* Rb2MnBr4 (I4/mmm), Sr substituting for Rb, 1 in 8: PET-OMat-S (machine-learned potential) substitution energy -0.24 eV
* PbO2 (Pnma), substitutional Br on the O site (4-fold site), 1 in 16: HSE06 substitution energy 1.76 eV
* LaPd4P2 (P42/mnm), substitutional As on the P site, 1 in 8: r2SCAN substitution energy 0.26 eV
* Fe5Al2Si (Fmmm), substitutional Ga on the Si site, 1 in 4: r2SCAN (remark: doubtful: it relaxed to a cell whose proportions differ from the given one's by over 8%) substitution energy 0.51 eV
* Si2CGe (Pmc21), substitutional Al on the Si site (site 1 of 4), 1 in 16: r2SCAN+SOC (remark: doubtful: it includes the strain energy of another functional's geometry) substitution energy -0.76 eV
* K2HgGeSe4 (I-42m), substitutional S on the Se site, 1 in 16: HSE06 substitution energy -0.02 eV
* CV2 (P-3m1), substitutional Zr on the vanadium site, 1 in 18: PBEsol substitution energy 0.94 eV
* Ba4B2N4O (Cmce), substitutional Al on the B site, 1 in 8: PBEsol (remark: doubtful: the cell isn't fully relaxed) substitution energy 3.36 eV
* Zr3C2S (P63/mmc), Si substituting for C, 1 in 16: PBEsol substitution energy 2.31 eV
* BaPt2Zn2 (I4/mmm), substitutional K on the Ba site, 1 in 5: r2SCAN+SOC substitution energy 1.78 eV
* LiNbO3-type ZnTiO3 (R3c), Ca substituting for Zn, 1 in 8: PBEsol substitution energy -3.49 eV
* BaWO4 (P21/m), substitutional S on the O site (site 2 of 3), 1 in 16: HSE06 (remark: doubtful: it includes the strain energy of another functional's geometry) substitution energy 2.59 eV
* Sb4Te3 (R-3m), substitutional Al on the Sb site (6-fold site), 1 in 16: r2SCAN substitution energy -0.64 eV
* Cd7Se3Te4 (R3m), substitutional As on the Te site (site 1 of 4), 1 in 12: LDA (remark: doubtful: it includes the strain energy of another functional's geometry) substitution energy 1.11 eV
* Mg4Zn4S5Te3 (P3m1), substitutional As on the Te site (site 3 of 3), 1 in 9: PBEsol substitution energy 0.97 eV
* Ba2SrSeO6 (Fm-3m), Br substituting for O, 1 in 24: r2SCAN substitution energy 4.10 eV
* Sr2IrPt3Al4 (C222), substitutional Ag on the Pt site (4-fold site), 1 in 9: HSE06 substitution energy 2.40 eV
* Pd7GaAs2Te2 (I4/mmm), I substituting for Te, 1 in 4: PBEsol (remark: doubtful) substitution energy 0.26 eV
* VNb4O12 (P1), substitutional Hf on the Nb site (site 2 of 4), 1 in 8: MS-B86bl (remark: doubtful: it includes the strain energy of another functional's geometry) substitution energy -1.67 eV
* Hf3Zr2SSe9 (P3m1), substitutional Sb on the Se site (site 1 of 9), 1 in 36: HSE06+D3(BJ) (remark: doubtful: it includes the strain energy of another functional's geometry) substitution energy 2.85 eV
* CsAgCl3 (I4/mmm), substitutional Rb on the Cs site, 1 in 6: r2SCAN substitution energy 0.19 eV
* CaPtAl4 (P21/m), substitutional Pb on the Al site (4-fold site), 1 in 16: BLYP (remark: doubtful: it includes the strain energy of another functional's geometry) substitution energy 1.71 eV
* RhCu3Al6 (P3m1), substitutional Sn on the Al site (site 1 of 6), 1 in 18: optB88-vdW (remark: doubtful: it includes the strain energy of another functional's geometry) substitution energy 1.12 eV
* hexagonal La2O3 (P-3m1), Br substituting for O (4-fold site), 1 in 27: r2SCAN substitution energy 6.25 eV
* SrBiO3 (C2/c), substitutional Sn on the Bi site (site 2 of 2), 1 in 8: SevenNet-l3i5 (machine-learned potential) substitution energy -1.39 eV
* Mg2YAu (F-43m), substitutional Ca on the Y site, 1 in 8: optPBE-vdW substitution energy 0.42 eV
* BN (F-43m), substitutional As on the B site, 1 in 27: HSE06 substitution energy 14.14 eV
* MgPb3Sn2Te6 (P-1), Sb substituting for Te (next to 3 Pb and 3 Sn), 1 in 18: r2SCAN+SOC (remark: doubtful: it includes the strain energy of another functional's geometry) substitution energy 0.95 eV
* MgTe (Imm2), Bi substituting for Te, under +0.5% of biaxial strain in the (110) plane, 1 in 16: AM05 (remark: doubtful: it includes the strain energy of another functional's geometry) substitution energy 2.71 eV
* Nb5Si3 (Fmmm), V substituting for Si (10-fold site), 1 in 12: PBEsol substitution energy 3.10 eV
* LaAu10Ag2 (P-1), substitutional Ni on the Au site (site 5 of 6), 1 in 20: HSE06 substitution energy 0.96 eV
* Co4InSe8 (F-43m), Bi substituting for In, 1 in 4: rMS-RPBEl (remark: doubtful: it includes the strain energy of another functional's geometry) substitution energy 1.10 eV